Calculated properties

crystal, system, method, remark, segregation energy from a substitutional site in bulk Si (negative if bound) [eV]
As substituting for Si at the Σ13 (510)[001] symmetric tilt grain boundary in diamond-cubic Si, "substituting for Si 3.5 Å from the boundary plane, charge +1, one solute atom per 1.51 nm²", DFT (r2SCAN), not checked against measurements; no finite-size charge correction, -0.10